{"formula": "a-HfO2 with an OH site density of 6.7 sites/nm²", "case": "MoO2Cl2 adsorbed on a full inhibitor layer of ethanol (bound by EtOH + OH* → C2H5O* + H2O; 5.9 per nm²), less one molecule per cell,, 1.19 nm² supercell", "xc": "r2SCAN+rVV10", "remark": "not checked against measurements; one patch of a glass that a learned potential made", "energy of molecular adsorption, with negative values meaning bound [eV]": -1.23}
{"formula": "bare Ru(0001)", "case": "reaction Si(NCO)4 → Si(NCO)3* + NCO*, 1.01 nm² cell", "xc": "rev-vdW-DF2//r2SCAN+rVV10", "remark": "not checked against measurements", "ΔE_rxn (separated reactants → adsorbed products, surface annealed) [eV]": -2.11}
{"formula": "clean W(110) surface", "case": "reaction Mo(cht)(CO)3 → Mo(cht)(CO)2* + CO* (Mo(cht)(CO)3 = tricarbonyl(cycloheptatriene)molybdenum) at a full inhibitor layer of pyridine (bound by pyridine → C5H4N* + ½ H2; 4.7 per nm²), 1.48 nm² supercell", "xc": "r2SCAN+rVV10", "remark": "the inhibitors move aside, over an unknown barrier", "Bader atomic charge of the W atom taking part in the reaction, at the transition state [e]": 0.31, "Bader atomic charge of the Mo atom taking part in the reaction, at the transition state [e]": 1.31, "Bader atomic charge of the C atom taking part in the reaction, at the transition state [e]": 0.70}
{"formula": "a-SiO2 with an OH site density of 4.1 sites/nm²", "case": "MoCl5 adsorbed on a full inhibitor layer of benzoic acid (bound by PhCOOH + OH* → C7H5O2* + H2O; 3.4 per nm²), 1.45 nm² periodic slab, gas held at 10 Pa", "xc": "transition-state theory on HSE06-D3(BJ)//r2SCAN+rVV10", "remark": "not checked against measurements; one patch of a glass that a learned potential made; the slab has a lower form; with estimated vibrations", "log10 of the equilibrium fractional coverage by the intact molecule at 400 °C, ignoring reactions": -7.3}
{"formula": "clean Cu(100) surface", "case": "reaction Ru(tmm)(CO)3 → Ru(tmm)(CO)2* + CO* (Ru(tmm)(CO)3 = tricarbonyl(trimethylenemethane)ruthenium) at a full inhibitor layer of (dimethylamino)trimethylsilane (bound by SiMe3(NMe2) → SiC5H14N* + ½ H2; 2.0 per nm²), less one molecule per cell,, 1.01 nm² supercell", "xc": "r2SCAN+rVV10", "transition-state Ru–C distance (reacting atoms) [angstrom]": 2.53, "transition-state C–Cu distance (reacting atoms) [angstrom]": 1.90}
{"formula": "amorphous Al2O3 with 7.2 OH per nm²", "case": "reaction C8H11O3Si* + H* → C8H12O3Si at a full inhibitor layer of trimethoxy(phenyl)silane (bound by SiPh(OMe)3 + H* → SiC8H11O2* + CH4O; 1.8 per nm²), 1.11 nm² cell", "xc": "ωB97M-V//r2SCAN+rVV10", "remark": "r2SCAN+rVV10 missed its lab check on layers' densities and losses; one patch of a glass that a learned potential made; the slab has a lower form", "activation barrier [eV]": 0.71, "ΔE_rxn to the adsorbed products [eV]": 0.66, "reaction energy to the separated products [eV]": 2.11, "E_des of the gaseous product [eV]": 1.45}
{"formula": "Co(0001), with a full layer of H in fcc hollows", "case": "MoCl5 adsorbed, 0.84 nm² cell", "xc": "transition-state theory on optB88-vdW//r2SCAN+rVV10", "remark": "not checked against measurements; a structure isn't fully relaxed; another reaction may be faster; the adsorbed molecule has a nearly broken bond", "log10 k_des (k_des in s⁻¹) for desorption of the intact molecule at 150 °C": 12.6}
{"formula": "OH-terminated disordered RuO2 layer on Ru(0001) at 3.8 OH/nm², modelling native ruthenium oxide", "case": "reaction O-H* + Ru(tmm)(CO)3 → O-Ru(CO)3(tmm·H)* (Ru(tmm)(CO)3 = tricarbonyl(trimethylenemethane)ruthenium) at a full inhibitor layer of butylphosphonic acid (bound by BuPO3H2 + OH* → PC4H10O3* + H2O; 3.8 per nm²), less one molecule per cell,, 1.57 nm² periodic slab, gas held at 10 Pa", "xc": "transition-state theory on optB88-vdW//r2SCAN+rVV10", "remark": "not checked against measurements; a surface atom is drawn up, over an unknown barrier; from a constrained structure, not a true saddle; its electronic state is in doubt; one patch of a glass that a learned potential made; the reference layer relaxed to a lower form; with estimated vibrations", "log10(k/s⁻¹) from the adsorbed state at 250 °C": -19.8}
{"formula": "clean (100)-oriented TiN surface", "case": "H2 adsorbed on a full inhibitor layer of benzenethiol (bound by PhSH → C6H5S* + ½ H2; 2.8 per nm²), 1.78 nm² periodic slab, gas held at 10 Pa", "xc": "transition-state theory on r2SCAN+rVV10", "remark": "this method missed its lab check on layers' densities and losses", "log10 of the equilibrium fractional coverage by the intact molecule at 250 °C, ignoring reactions": -9.0}
{"formula": "clean Pt(111) surface", "case": "reaction Ru(cymene)(chd) → C16H21Ru* + H* (by C-H scission; Ru(cymene)(chd) = (1,3-cyclohexadiene)(p-cymene)ruthenium), 1.07 nm² periodic slab, gas held at 10 Pa", "xc": "transition-state theory on rev-vdW-DF2//r2SCAN+rVV10", "remark": "this method missed its lab check on sticking probabilities; a higher saddle may lie on the way; crowded by its periodic images; its electronic state is in doubt", "decadic logarithm of the reverse reaction rate constant, k in s⁻¹, at 250 °C": 7.9, "log10 of the reactive sticking coefficient at 250 °C": 0.0}
{"formula": "amorphous Ta2O5 with 4.7 OH per nm²", "case": "reaction O-H* + MoCl5 → O-MoCl4* + HCl at a full inhibitor layer of butanethiol (bound by BuSH + OH* → C4H9S* + H2O; 3.1 per nm²), less one molecule per cell,, 1.27 nm² cell", "xc": "r2SCAN+rVV10", "remark": "not checked against measurements; one patch of a glass that a learned potential made; the slab has a lower form", "ΔE_rxn (separated reactants → separated products) [eV]": -0.60}
{"formula": "ZnO(0001) (wurtzite, hydroxylated, bridging OH 5.6/nm²)", "case": "MoCl5 adsorbed, 1.08 nm² supercell", "xc": "r2SCAN+rVV10", "remark": "includes a rearrangement of the surface; the polar slab has an unscreened field", "minimum Mo(molecule)–O(surface) distance [angstrom]": 1.72, "minimum Cl(molecule)–Zn(surface) distance [angstrom]": 2.31, "minimum Cl(molecule)–H(surface) distance [angstrom]": 2.28, "maximum Mo-Cl bond elongation upon adsorption [%]": 16, "net Bader charge of the adsorbed molecule [e]": -0.58}
{"formula": "bare Cu(111) versus β-Si3N4(0001) with 6.0 Si-H and 6.0 NH per nm²", "case": "initial uptake of (cyclopentadienyl)tris(dimethylamido)hafnium with no inhibitor, precursor partial pressure 10 Pa", "xc": "transition-state theory on optB88-vdW//r2SCAN+rVV10 (no better than guessing on published processes)", "remark": "r2SCAN+rVV10 missed its lab check on sticking probabilities; first steps on ideal surfaces, not a film's selectivity; this approach missed its lab check on selectivity; uptake on Cu(111) may be too high", "log10 uptake-rate selectivity of Cu(111) over H-terminated Si3N4 at 150 °C": 19.0, "log10 uptake-rate selectivity of Cu(111) over H-terminated Si3N4 at 250 °C": 16.5, "log10 uptake-rate selectivity of Cu(111) over H-terminated Si3N4 at 350 °C": 14.4}
{"formula": "amorphous WO3 with 4.1 OH per nm² (a model of tungsten's native oxide), carrying the product of Ru(PhEt)(Et-chd) → Ru(PhEt)* + Et-chd", "case": "reaction Ru(PhEt)* + H2 → Ru(H2)* + PhEt, 1.46 nm² supercell", "xc": "rev-vdW-DF2//r2SCAN+rVV10", "remark": "not checked against measurements; its electronic state is in doubt; one patch of a glass that a learned potential made; the precursor's own reaction is doubtful", "ΔE_rxn (separated reactants → separated products) [eV]": 2.17}
{"formula": "(0001)-oriented β-Si3N4 surface exposing 6.0 Si-H sites/nm² and 6.0 NH sites/nm²", "case": "reaction N-H* + Hf(NMe2)4 → N-Hf(NMe2)3* + HNMe2 (Hf(NMe2)4 = tetrakis(dimethylamido)hafnium), 1.50 nm² periodic slab, gas held at 10 Pa", "xc": "transition-state theory on rev-vdW-DF2//r2SCAN+rVV10", "remark": "this method missed its lab check on sticking probabilities", "base-10 logarithm of the per-site net rate in s⁻¹ at 150 °C, assuming no competing reactions": -13.0, "base-10 logarithm of the per-site net rate in s⁻¹ at 250 °C, assuming no competing reactions": -11.9, "base-10 logarithm of the per-site net rate in s⁻¹ at 350 °C, assuming no competing reactions": -11.1, "base-10 logarithm of the per-site net rate in s⁻¹ at 450 °C, assuming no competing reactions": -10.5}
{"formula": "amorphous MoO3 with 4.1 OH per nm² (a model of molybdenum's native oxide), carrying the product of O-H* + Ru(EtCp)(NC4H4) → O-Ru(EtCp)* + pyrrole", "case": "H2 adsorbed, 1.46 nm² supercell", "xc": "optB88-vdW//r2SCAN+rVV10", "remark": "not checked against measurements; one patch of a glass that a learned potential made; the precursor's own reaction is doubtful", "energy of molecular adsorption, with negative values meaning bound [eV]": -0.13}
{"formula": "bare NiAl(110)", "case": "reaction Hf(OtBu)4 → Hf(OtBu)3* + OtBu* (Hf(OtBu)4 = tetrakis(tert-butoxo)hafnium), 0.92 nm² cell", "xc": "r2SCAN+rVV10", "remark": "this method missed its lab check on barriers; crowded by its periodic images; the saddle may be that of another motion", "activation energy Ea referenced to the adsorbed state [eV]": 1.15, "ΔE‡ relative to the separated reactants [eV]": -0.84}
{"formula": "hydroxylated monoclinic ZrO2(-111), with 4.5 bridging OH per nm²", "case": "reaction Si(nPr)(OMe)3 → Si(nPr)(OMe)2* + OMe* (with one of the surface's OH pulled off it and onto the Si; Si(nPr)(OMe)3 = trimethoxy(propyl)silane), 1.33 nm² cell, gas at 10 Pa", "xc": "transition-state theory on HSE06-D3(BJ)//r2SCAN+rVV10", "remark": "r2SCAN+rVV10 missed its lab check on sticking probabilities; a higher saddle may lie on the way; includes a rearrangement of the surface; with estimated vibrations", "log10(k/s⁻¹) from the adsorbed state at 250 °C": 5.1}
{"formula": "silicon (100) surface, 2×1 dimer reconstruction, with one hydrogen atom on each dimer atom", "case": "reaction Si-H* + Mo(NtBu)2(NMe2)2 → Si-Mo(NtBu)2(NMe2)* + HNMe2 (Mo(NtBu)2(NMe2)2 = bis(tert-butylimido)bis(dimethylamido)molybdenum), 2.36 nm² periodic slab, gas held at 10 Pa", "xc": "transition-state theory on HSE06-D3(BJ)//r2SCAN+rVV10", "remark": "r2SCAN+rVV10 missed its lab check on sticking probabilities; a higher saddle may lie on the way", "Arrhenius activation energy Ea with the adsorbed state as initial state, T = 250 °C [eV]": 0.56, "log10(k/s⁻¹) from the adsorbed state at 250 °C": 7.9, "log10 of the reactive sticking coefficient at 250 °C": -4.5}
{"formula": "unpassivated, adsorbate-free p(2x2) Si0.5Ge0.5(100) with buckled surface dimers", "case": "reaction Si3H8 → SiH(SiH3)2* + H*, 1.22 nm² supercell", "xc": "r2SCAN+rVV10", "remark": "not checked against measurements; one random arrangement of the alloy", "ΔE_rxn (separated reactants → adsorbed products) [eV]": -2.48}
{"formula": "bare TiC(100)", "case": "tricarbonyl(trimethylenemethane)ruthenium adsorbed, 1.21 nm² cell, gas at 10 Pa", "xc": "transition-state theory on optB88-vdW//r2SCAN+rVV10", "remark": "not checked against measurements; a lower, reacted state exists", "log10 of the equilibrium fractional coverage by the intact molecule at 250 °C, ignoring reactions": -2.6}
{"formula": "Cu2O(100) with 5.6 bridging OH per nm² (a model of copper's native oxide)", "case": "bis(ethylcyclopentadienyl)ruthenium adsorbed on a full inhibitor layer of 3-hexyne (bound by hexyne + H* → C6H11*; 2.8 per nm²), less one molecule per cell,, 1.43 nm² cell", "xc": "r2SCAN+rVV10", "remark": "not checked against measurements", "energy of molecular adsorption, with negative values meaning bound [eV]": -1.09}